First-principles data

crystal, symmetry, system, theory, result
Sn3SSe2, Cmmm, +1.2% shear strain between [100] and [001], LDA, E_strain 0.236 meV per atom; stress in shear 0.253 GPa
trigonal Zn₅MgO₆, P3m1, "biaxial ε∥ = -1%, (0001) plane", CHGNet 0.3.0+D3(BJ) (machine-learned potential), E_strain 1.347 meV per atom; mean in-plane stress σ∥ (positive = tensile) -1.754 GPa
tetragonal Ni₂YbSiGe, I4mm, strained +6.75% in shear between [100] and [001], PET-OMat-S (machine-learned potential), E_strain 14.11 meV per atom; stress in shear 4.351 GPa
monoclinic Co₂GeS₂Se, P2₁, "biaxial ε∥ = -1.2%, (010) plane", PBEsol, E_strain 5.174 meV per atom; mean in-plane stress σ∥ (positive = tensile) -4.808 GPa